Calculated properties

Mg2ZnO3 (P4/nmm), -1.5% uniaxial strain along [100] by vdW-DF2 -> strain energy per atom 1.856 meV/atom, applied uniaxial stress (σ > 0 for tension) -3.805 GPa
CdI2-type SiS2 (P-3m1), +0.75% uniaxial strain along [11-20] by PBEsol+D3 -> strain energy per atom 0.509 meV/atom, applied uniaxial stress (σ > 0 for tension) 1.469 GPa
monoclinic Tl3In2Cl2Br3 (Cm), +2.4% (001) biaxial strain, out-of-plane dimension fixed by GGA-PBEsol -> strain energy per atom 5.647 meV/atom, avg. in-plane stress (+ = tension) 1.056 GPa
LuAuGe (P63mc), -1% uniaxial strain along [1-100] by r²SCAN -> strain energy per atom 0.738 meV/atom, applied uniaxial stress (σ > 0 for tension) -1.182 GPa